First-principles data

* Au₃TiZn₂(110) surface (space group P4/mmm, no. 123), t_film = 10.8 Å: SCAN+rVV10 vacuum work function 4.73 eV
* CoNi₂Si₃V₃ (space group P3m1, no. 156), neutral silicon-on-nickel antisite defect (next to 1 Si and 7 V), 36-atom simulation cell, with respect to the elemental phases: DFT-r2SCAN energy of formation -1.21 eV
* Li₂O₄SiSr (space group I-42m, no. 121), neutral strontium vacancy defect, 32-atom simulation cell: DFT-PBEsol net spin magnetization integrated over the cell 2 Bohr magnetons, maximum atom-resolved spin moment 0.162 Bohr magnetons
* YAu2 (space group I4/mmm), (001) surface, 17.9 Å film: DFT (LDA) vacuum work function 5.01 eV